{"formula": "Al(acac)I adsorbed on Al-terminated NiAl(100)", "case": "acac: acetylacetonate", "xc": "rev-vdW-DF2", "remark": "this method missed its lab check", "formation energy relative to Al(s), CH4(g), H2O(g), HI(g) and H2(g) [eV]": -0.56}
{"formula": "ordered Hf0.5Zr0.5O2", "sg": "Pc, monoclinic", "case": "Ta_Hf–La_Hf center, polar orthorhombic phase, Hf and Zr in alternate (001) planes, charge -1, spin 1/2, about C1 symmetry, nucleus: Ta with 7 O at 1.97 to 2.32 Å, part of the defect and with the most spin", "xc": "PBEsol on HSE06 geometries", "remark": "transition-metal guests' couplings missed their lab check; the orbital term is left out, and may be large; the isotropic part lacks core polarization", "¹⁸¹Ta anisotropic hyperfine parameter b (A∥ = a + 2b) [MHz]": -61.0}